Q: What does DFT (r2SCAN) give for orthorhombic K2OsO2Br2Cl2 (Fmmm, no. 69) (remark: doubtful)?
A: The electron effective mass is 5.90 m_0.

Q: What does optB86b-vdW give for rhombohedral Ga5P3Sb2 (R3m, no. 160) (remark: doubtful: it includes the strain energy of another functional's geometry)?
A: The ΔH_f is -0.22 eV per atom.

Q: What does r2SCANh give for trigonal Cs4Sn3PbSb4 (P3m1, no. 156) (biaxially strained by -0.8% in the (10-10) plane)?
A: The calculated energy gap is 0.54 eV.

Task: estimate the PBEsol+SOC result for tetragonal Rh2NiZn4 (I4/mmm, no. 139).
Answer: electronic DOS in a window of about ±0.2 eV centered on the Fermi energy 0.195 states/eV per atom

Q: What does DFT (PBEsol) give for Cu2Sb-type manganese aluminum germanide (remark: without LO-TO splitting)?
A: The highest-frequency Γ mode without LO–TO splitting is 337 cm^-1.

Q: What does r2SCAN+D3(BJ)-ATM give for HfTi2SiC4 (P3m1)?
A: The calculated min. direct gap is 1.132 eV.

Q: What does LDA (VWN) give for Hf3TaCN3 (Immm)?
A: The electronic DOS in a window of about ±0.2 eV centered on the Fermi energy is 0.286 states/eV per atom.

Task: estimate the MS1 result for rhombohedral MgPb4S5 (R-3m, no. 166).
Answer: calculated min. direct gap 0.891 eV